O vacancy with 2 added H near the a-SiO2/a-InGaZnO4 interface (model 2), at a depth of 1.8 Å in amorphous SiO2 from interface 2 / HSE (remark: one site in one model; the passivant doesn't stay bonded at the defect; its depth differs with its charge; this method missed its lab check) / thermodynamic transition level ε(+4/+2) relative to the valence band maximum of amorphous InGaZnO4: 2.34 eV